compound & space group & case & theory & ionization potential (IP) [eV] \\
\hline
Ba2YFe3O8 & P4/mmm & (102) surface, ending in half a plane of FeO over Ba, from the bulk band edges & HSE06 hybrid DFT & 5.10 \\